DFT results

When Hf0.5Zr0.5O2 + 12.5 at.% Y + 12.5 at.% Nb (cation basis), orthorhombic Pbca, antipolar (fully relaxed Hf12Zr12Y4Nb4O64 supercell, one special quasi-random structure) is calculated with HSE06 on r²SCAN+rVV10 geometries (remark: not checked against measurements), the energy relative to the polar Pca21 phase is -5.2 meV per formula unit.
When tetragonal (P42/nmc) ZrO2 with Sc on 12.5% of the cation sites and F on 6.25% of the anion sites (stress-free, one quasi-random Zr28Sc4O60F4 cell) is calculated with LDA (remark: the same calculation in r2SCAN+rVV10 missed its lab check), the energy relative to the polar Pca21 phase is 20.2 meV per formula unit.
We ran HSE06 on r²SCAN+rVV10 geometries on N-doped m-Hf0.5Zr0.5O2 (P21/c), 6.25% of anion sites substituted, with 3.12% compensating O vacancies (fully relaxed Hf16Zr16O58N4 supercell, one special quasi-random structure) (remark: not checked against measurements) and found that its energy relative to the polar Pca21 phase is -74.3 meV per formula unit.
When orthorhombic antipolar Hf0.5Zr0.5O2 (space group No. 61, Pbca) containing nickel on 9.38% of its cation sites and charge-balancing oxygen vacancies on 4.69% of its O sites (fully relaxed Zr15Hf14Ni3O61 supercell, one special quasi-random structure) is calculated with r²SCAN+rVV10 (remark: not checked against measurements; an electronic state is unsure), the energy relative to the polar Pca21 phase is -14.7 meV per formula unit.
We ran r²SCAN+rVV10 on tetragonal (P42/nmc) HfO2 with Gd on 3.12% of the cation sites and Ta on 3.12% of the cation sites (stress-free, one quasi-random Hf30GdTaO64 cell) (remark: this method missed its lab check) and found that its energy relative to the polar Pca21 phase is 71.4 meV per formula unit.
We ran r²SCAN+rVV10 on monoclinic P21/c Hf0.5Zr0.5O2 co-doped with In (12.5%) and Nb (12.5%) on the cation sublattice (fully relaxed Hf12Zr12In4Nb4O64 supercell, one special quasi-random structure) (remark: not checked against measurements) and found that its energy relative to the polar Pca21 phase is -26.3 meV per formula unit.
We ran HSE06 on r²SCAN+rVV10 geometries on m-Hf0.5Zr0.5O2 (space group P21/c) with substitutional Y at 6.25% of cation sites and F at 3.12% of anion sites (fully relaxed Hf15Zr15Y2O62F2 supercell, one special quasi-random structure) (remark: not checked against measurements) and found that its energy relative to the polar Pca21 phase is -58.7 meV per formula unit.
When orthorhombic antipolar HfO2 (space group No. 61, Pbca) containing nickel on 9.38% of its cation sites and charge-balancing oxygen vacancies on 4.69% of its O sites (fully relaxed Hf29Ni3O61 supercell, one special quasi-random structure) is calculated with LDA (remark: not checked against measurements; an electronic state is unsure), the energy relative to the polar Pca21 phase is -42.1 meV per formula unit.
We ran LDA on antipolar orthorhombic (Pbca) ZrO2 with Si on 3.12% of cation sites and uncompensated O vacancies on 3.12% of O sites (fully relaxed Zr31SiO62 supercell, one special quasi-random structure) (remark: not checked against measurements) and found that its energy relative to the polar Pca21 phase is -12.4 meV per formula unit.
When monoclinic P21/c ZrO2 co-doped with La (6.25%) and Ta (6.25%) on the cation sublattice (fully relaxed Zr28La2Ta2O64 supercell, one special quasi-random structure) is calculated with PBEsol (remark: not checked against measurements), the energy relative to the polar Pca21 phase is -34.5 meV per formula unit.
When non-polar orthorhombic (Pbcn) HfO2 (stress-free) is calculated with r²SCAN+rVV10 (remark: not checked against measurements), the energy relative to the polar Pca21 phase is 65.9 meV per formula unit.
We ran r²SCAN+rVV10 on orthorhombic antipolar ZrO2 (space group No. 61, Pbca) containing yttrium on 6.25% of its cation sites and charge-balancing oxygen vacancies on 1.56% of its O sites (fully relaxed Zr30Y2O63 supercell, one special quasi-random structure) (remark: not checked against measurements) and found that its energy relative to the polar Pca21 phase is -8.7 meV per formula unit.
We ran LDA on m-HfO2 (P21/c) with 12.5 cat.% Ce clustered on adjacent cation sites (Hf28Ce4O64 periodic cell, no epitaxial constraint, relaxed lattice) (remark: not checked against measurements) and found that its energy relative to the polar Pca21 phase is -17.1 meV per formula unit.
We ran PBEsol on In/Ta co-doped tetragonal HfO2 (P42/nmc) with 12.5% In and 12.5% Ta on the cation sites (fully relaxed Hf24In4Ta4O64 supercell, one special quasi-random structure) (remark: the same calculation in r2SCAN+rVV10 missed its lab check; the tetragonal cell is distorted, and is tetragonal only on average) and found that its energy relative to the polar Pca21 phase is 53.5 meV per formula unit.
We ran HSE06 on r²SCAN+rVV10 geometries on vacancy-compensated Fe-doped ZrO2 (monoclinic, P21/c) with 18.8% Fe on cation sites and 4.69% vacancies on O sites (fully relaxed Zr26Fe6O61 supercell, one special quasi-random structure) (remark: not checked against measurements; an electronic state is unsure) and found that its energy relative to the polar Pca21 phase is -82.3 meV per formula unit.
We ran HSE06 on r²SCAN+rVV10 geometries on monoclinic (P21/c) Hf0.5Zr0.5O2 with La on 6.25% of the cation sites, Ge on 3.12% of the cation sites and compensating vacancies on 1.56% of the O sites (stress-free, one quasi-random Zr15Hf14La2GeO63 cell) (remark: not checked against measurements) and found that its energy relative to the polar Pca21 phase is -35.8 meV per formula unit.